First-principles data

Task: estimate the HSE06 result for AuGaS2 [P4_2/m, no. 84] (lattice parameters set to AuAlS2 values).
Answer: theoretical minimum direct band gap 4.319 eV, arithmetic mean of the Voigt and Reuss shear moduli 5.62 GPa, VRH-averaged elastic modulus E 14.19 GPa, elastic constant C11 18.16 GPa, elastic constant C12 -3.82 GPa and elastic constant C13 7.01 GPa

Q: What does HSE06+D3(BJ) give for C4H20Cl6Ir2O6 [P-1, no. 2] (ε_biax = -0.8% in the (001) plane)?
A: The theoretical minimum direct band gap is 3.783 eV.

Task: estimate the LDA result for SnZnTe2 [P6_3mc, no. 186].
Answer: theoretical minimum direct band gap 0.578 eV

Q: What does PBEsol+D3 give for InGa7Se7S [P3m1]?
A: The theoretical minimum direct band gap is 0.810 eV.